Simulation summary

- tungsten-doped tetragonal HfO2 (P42/nmc), 6.25% of cation sites occupied by W, with compensating vacancies on 3.12% of cation sites, zero external stress, random alloy modelled by one Hf29W2O64 SQS: DFT-PBEsol (remark: not checked against measurements; the tetragonal cell is distorted, and is tetragonal only on average; the cell is held, and may deform if free) average high-frequency dielectric constant ε∞ 5.18
- tetragonal (P42/nmc) HfO2 with Y on 6.25% of the cation sites, compensating vacancies on 1.56% of the O sites and uncompensated vacancies on 3.12% of the O sites, stress-free, one quasi-random Hf30Y2O61 cell: DFT (LDA) (remark: not checked against measurements; the cell is held, and may deform if free) average high-frequency dielectric constant ε∞ 5.58
- ZrO2 (polar orthorhombic, Pca2_1) co-doped with Al on 6.25% and Gd on 6.25% of cation sites, with charge-compensating vacancies on 3.12% of the O sublattice, zero external stress, random alloy modelled by one Zr28Al2Gd2O62 SQS: hybrid DFT (HSE06) (remark: not checked against measurements; a more distorted form of the stress-free polar phase is lower) average high-frequency dielectric constant ε∞ 4.49
- monoclinic (P21/c) ZrO2 with Sn on 12.5% of the cation sites, stress-free, one quasi-random Zr28Sn4O64 cell: hybrid DFT (HSE06) (remark: not checked against measurements) average high-frequency dielectric constant ε∞ 4.47
- Lu-doped monoclinic Hf0.5Zr0.5O2 (P21/c) with Lu on 18.8% of cation sites and charge-compensating vacancies on 4.69% of O sites, zero external stress, random alloy modelled by one Hf13Zr13Lu6O61 SQS: hybrid DFT (HSE06) (remark: not checked against measurements; the monoclinic phase is strongly distorted) average high-frequency dielectric constant ε∞ 4.19
- Hf0.5Zr0.5O2 in the tetragonal P42/nmc structure with Er replacing 6.25% of the cations, charge-balanced by vacancies on 1.56% of the O sites, epitaxial constraint: polar phase (001), biaxial strain -2%, orientation of lowest energy for this phase, 1 SQS, Hf15Zr15Er2O63: DFT (LDA) (remark: not checked against measurements) average high-frequency dielectric constant ε∞ 5.35
- ZrO2 in the tetragonal P42/nmc structure with Ta replacing 12.5% of the cations and N replacing 6.25% of the anions, zero external stress, random alloy modelled by one Zr28Ta4O60N4 SQS: DFT (LDA) (remark: not checked against measurements) average high-frequency dielectric constant ε∞ 5.90
- polar Pca2₁ phase of Hf0.5Zr0.5O2 with 18.8 cat.% Yb and compensating vacancies on 4.69% of O sites, zero external stress, random alloy modelled by one Hf13Zr13Yb6O61 SQS: DFT (LDA) (remark: not checked against measurements; the polar phase is strongly distorted) average high-frequency dielectric constant ε∞ 5.08
- ZrO2 in the tetragonal P42/nmc structure with Ga replacing 6.25% of the cations, charge-balanced by vacancies on 1.56% of the O sites, epitaxial constraint: polar phase (111), biaxial strain +2%, orientation of lowest energy for this phase, 1 SQS, Zr30Ga2O63: DFT (LDA) (remark: not checked against measurements; the tetragonal cell is distorted, and is tetragonal only on average) average high-frequency dielectric constant ε∞ 5.44
- HfO2 in the tetragonal P42/nmc structure with Nd replacing 6.25% of the cations, charge-balanced by vacancies on 1.56% of the O sites, epitaxial constraint: polar phase (001), biaxial strain -2%, orientation of lowest energy for this phase, 1 SQS, Hf30Nd2O63: DFT-PBEsol (remark: not checked against measurements; the tetragonal cell is distorted, and is tetragonal only on average) average high-frequency dielectric constant ε∞ 5.13
- ZrO2:(Y,Nb) in the polar Pca2₁ phase, on 3.12% and 3.12% of cation sites respectively, zero external stress, random alloy modelled by one Zr30YNbO64 SQS: DFT-PBEsol (remark: not checked against measurements) average high-frequency dielectric constant ε∞ 5.54
- Si-doped t-Hf0.5Zr0.5O2 (P42/nmc) with 6.25% cation substitution and 1.56% of O sites vacant, the vacancies left uncompensated, zero external stress, random alloy modelled by one Hf15Zr15Si2O63 SQS: DFT-PBEsol (remark: not checked against measurements; the tetragonal cell is distorted, and is tetragonal only on average; the cell is held, and may deform if free) average high-frequency dielectric constant ε∞ 5.47
- tetragonal (P42/nmc) ZrO2, clamped to the polar phase's (011) plane at +2% biaxial strain, in its own lowest orientation: r2SCAN+rVV10 (remark: not checked against measurements) average high-frequency dielectric constant ε∞ 5.02
- tetragonal (P42/nmc) HfO2 with Ba on 6.25% of the cation sites and compensating vacancies on 3.12% of the O sites, clamped to the polar phase's (001) plane at 0% biaxial strain, in its own lowest orientation, one quasi-random Hf30Ba2O62 cell: DFT (LDA) (remark: not checked against measurements; the tetragonal cell is distorted, and is tetragonal only on average) average high-frequency dielectric constant ε∞ 5.08
- Y-Ta co-doped m-Hf0.5Zr0.5O2 (P21/c), 3.12 cat% Y and 3.12 cat% Ta, zero external stress, random alloy modelled by one Hf15Zr15YTaO64 SQS: hybrid DFT (HSE06) (remark: not checked against measurements) average high-frequency dielectric constant ε∞ 4.39
- tetragonal (P42/nmc) Hf0.5Zr0.5O2 with Ge on 6.25% of the cation sites and uncompensated vacancies on 1.56% of the O sites, stress-free, one quasi-random Hf15Zr15Ge2O63 cell: hybrid DFT (HSE06) (remark: not checked against measurements; the tetragonal cell is distorted, and is tetragonal only on average) average high-frequency dielectric constant ε∞ 4.57